Computed values

Within HISS, IrMn (space group P4/mmm) is found to have a theoretical bandgap of 0.0 eV.
CoRhAg14 (space group Cmmm) was studied in HSE12s, where its theoretical bandgap equals 0.0 eV.
CuAgIrBr6 (space group R3) ((0001) plane strained biaxially by -2.4%) was studied in HSE06+D3(BJ), where its theoretical bandgap equals 0.0 eV.
Within r2SCAN meta-GGA, BeTl2PbTe4 (space group Fmm2) is found to have a theoretical bandgap of 0.0 eV.